formula & symmetry & system & theory & result \\
\hline
RbKHgO2 & I4mm, #107 & +2.4% [001] uniaxial strain, lateral dimensions fixed & PBE0@PBE & computed Eg 4.19 eV \\
ZrTaTi2Si4 & Cmmm & +0.5% uniaxial strain along [100] & PBEsol & longest Ti–neighbour distance in the first coordination sphere 2.914 Å; mean ε_trans -0.159 % \\
ZrTi4N5 & I4/m & +2.4% uniaxial strain along [100] & PET-MAD-S 1.6 (machine-learned potential) & average volume per atom 10.3 Å³ per atom \\
Ba3P2O8 & R-3m, #166 & - & PBE0@PBE & computed minimum vertical band gap 7.909 eV \\